Simulation summary

According to HSE06 hybrid DFT, a neutral vacancy on the hafnium sublattice (site 2 of 2) in Cu4Hf3Sn4 (space group I-42m) (cell size N_atoms = 33) has a calculated occupied-unoccupied gap of 0.000 eV. According to r2SCAN meta-GGA, neutral hydrogen in an interstitial position in BaIrGaO6 (space group P312) (cell size N_atoms = 27) has a largest displacement magnitude among host-lattice atoms of 0.324 angstrom. According to rVV10, a neutral palladium interstitial in SrPd4Si2 (space group P42/mnm) (cell size N_atoms = 28) has a DOS within ~0.4 eV of EF of 0.395 states/eV per atom. At the r2SCAN meta-GGA level, LaYPt2 (010) (space group Amm2) (3.8-Å-thick slab) shows a mean nearest-neighbour distance of 2.796 angstrom, a height difference between the highest and lowest nuclei in the film of 2.551 angstrom and a minimum interatomic distance of 2.764 angstrom.